Compound & Space group & System & Theory & Remark & Result \\
\hline
Ti2Co3Al & P4/mmm & - & MACE-MPA-0 (machine-learned potential) & without LO-TO splitting & highest zone-center phonon frequency 354 cm-1 \\
Ba$_3$RhC$_3$N$_3$ & #176 & at p = 4 GPa & r2SCAN meta-GGA & - & volume 20.2 Å³/atom \\
MnIr$_3$Al$_2$ & #164 & at p = 10 GPa & DFT (PBEsol) & - & net magnetic moment 0.67 μB/atom \\
Mn6SiGeC2 & I-42m & +2% biaxial strain in the (001) plane & r2SCAN+rVV10 & - & density of states within about 0.2 eV of the Fermi level 0.440 states/eV per atom; spin polarisation near the Fermi level -13.36 %; largest spin moment on one atom 3.138 μB; energy relative to the unstrained cell 11.85 meV/atom; mean in-plane stress, positive in tension 7.717 GPa \\
La$_4$WAs$_2$Te & #10 & - & r2SCAN meta-GGA & - & elastic Debye temperature 222.2 K \\
La5Ag2Sn & I4/mcm & - & HSE06 hybrid DFT & doubtful: it includes the strain energy of another functional's geometry & formation energy -0.40 eV/atom \\
Li$_4$Nb$_4$SO$_7$ & #8 & (001) plane strained biaxially by +2.25% & r2SCAN meta-GGA & - & lattice constant a 22.93 Å; lattice constant b 3.027 Å; lattice constant c 5.080 Å; density 5.243 g/cm³; mean distance to the nearest neighbour 2.109 Å; shortest distance from Nb to its first shell of neighbours 2.098 Å \\
RuGe & #191 & using the FeGe cell parameters & r2SCAN meta-GGA & - & net magnetic moment 0.46 μB/atom \\
ScCoAlGa & Cmc21 & - & DFT (PBEsol) & - & density 5.478 g/cm³; mean distance to the nearest neighbour 2.454 Å; lattice constant a 3.931 Å; lattice constant b 9.239 Å; lattice constant c 6.697 Å; mean distance from the Sc site to its 13 nearest neighbours 2.935 Å \\
Mn3ZnSeTe3 & P3m1 & - & HSE06 hybrid DFT & - & largest spin moment on one atom 4.558 μB \\
tin disulfide & - & freestanding sheet, both in-plane lattice constants changed by +2.4% & HSE06@PBE & - & ionization energy 7.52 eV \\
TiZrSnS$_6$ & #148 & R-3-ordered, unlike-pair fraction 0% & r2SCAN+rVV10 & - & calculated band gap 0.73 eV \\
Lu$_3$ZrAs$_4$ & #65 & - & optB86b-vdW & - & volume 21.8 Å³/atom \\
InB$_3$N$_3$P & #38 & at p = 6 GPa & GFN1-xTB (tight binding) & - & volume 13.3 Å³/atom \\
K$_2$TiBr$_4$I$_2$ & #12 & at p = 3 GPa & WC & - & hole mass (harmonic mean over directions) 0.764 m_e \\
Al$_5$NAs$_2$Sb$_2$ & #8 & at p = 0.5 GPa & r2SCAN meta-GGA & - & longest distance from Sb to its first shell of neighbours 2.653 Å; change in volume -0.853 % \\
Ti4O4TeS3 & I4mm & - & HSE06+D3(BJ) & - & calculated band gap 1.02 eV \\
RbPbCl3 & R-3c & - & PET-OMat-S (machine-learned potential) & - & formation energy -1.67 eV/atom \\
AlGeTaO6 & P4_2nm, #102 & uniaxial strain ∥ [001]: +3% & r2SCAN meta-GGA & - & mean electron effective mass 0.74 m_e \\
aluminum vanadate & #141 & - & HSE06+BSE & - & binding energy of the lowest direct exciton 1.678 eV; energy of the lowest bright exciton 3.162 eV; onset of strong absorption (10 per μm) 3.057 eV; reflectance at 589 nm 13.21 %; refractive index at 589 nm 2.142 \\
ordered Mg$_{0.2}$Cd$_{0.8}$O & #87 & [100] axis strained uniaxially by -1% & HSE06 hybrid DFT & - & volume 12.4 Å³/atom \\
InAlB2Sb4 & I-42m & - & r2SCAN meta-GGA & - & volume 24.8 Å³/atom \\
NbRu$_2$Al$_3$ & #123 & - & RPA@r2SCAN & - & formation energy -0.55 eV/atom \\
Pb2CdSnTe4 & Imm2 & - & PET-MAD-S 1.6 (machine-learned potential) & - & formation energy -0.43 eV/atom \\